Computed values

When (NH₄)₆Tl₃Mg₈RuF₂₇ [P1] (element: H) is calculated with HSE06, the mean hydrogen binding energy at interstitial sites is -0.95 eV, the volume increase of the H-filled structure relative to the unfilled host is 3.5 % and the computed bandgap of the H-filled structure is 2.95 eV.